Relaxed structures from a DFT study of a free-standing (101) film of 3 cation layers cut from non-polar orthorhombic (Pbcn) HfO2; indexed on a 4.9 × 5.7 × 5.2 Å cell, bare

They can include metastable forms, forms that only their symmetry keeps from distorting, and reference structures, such as a clean host or a free molecule. Many lattices were held, and may come from another functional. Learned potentials proposed many of the starting structures, and made any amorphous part.

A film (6 Hf and 12 O atoms), relaxed in r2SCAN+rVV10:
18
Lattice="5.7082 0 0 0 7.1478 0 0 0 18.7" pbc="T T F"
O 2.526 0.007 7.008
O 0.942 3.418 7.123
Hf 1.595 5.359 7.408
O 5.657 6.712 7.438
Hf 0.949 1.418 7.609
O 3.524 4.786 8.207
O 5.063 1.713 8.891
Hf 3.802 6.95 8.897
O 2.3 1.669 8.996
O 1.767 6.087 9.202
Hf 4.634 3.688 9.647
O 5.04 5.74 10.056
O 0.729 3.704 10.758
O 2.985 0.095 10.89
Hf 1.94 1.902 10.922
Hf 1.116 5.956 10.99
O 3.466 3.215 11.096
O 0.61 0.565 11.692
